First-principles data

Crystal; Symmetry; Case; Theory; Result
zirconium aluminum nitride (Zr3AlN); Cmcm, orthorhombic; (001) surface plane; r2SCAN; surface formation energy 1.98 J m⁻²
CaN6; Fddd, orthorhombic; -; HSE06; lattice thermal conductivity along the most conductive direction at 300 K from the Boltzmann transport equation with HSE06 2.50 W m-1 K-1
sodium manganese oxide (Na4Mn5O12); C2/c, monoclinic; -; HSE06; calculated electronic band gap 2.87 eV
Bi4Ta2O11; P-1; -; DD-r²SCANH with spin-orbit coupling; DD-r2SCANH minimum direct gap minus fundamental gap 0.05 eV